According to rev-vdW-DF2, the band of the Si-O stretch of O bonded to Hf and Si (mixed with the Hf-O stretch of O bonded to Hf and Si; motion of the slab's own bonds; one mode per cell) at the reacting site before the step O-H* + O-HfBr3* → (O)2HfBr2* + HBr (earlier: HfBr4 binds at O-H and loses Br as HBr) on amorphous SiO2 with 4.1 OH per nm² (1.5 nm² cell) (remark: such values missed their lab check in r2SCAN+rVV10; one small patch, and a learned potential made the glass) has a harmonic wavenumber of 1044 cm-1.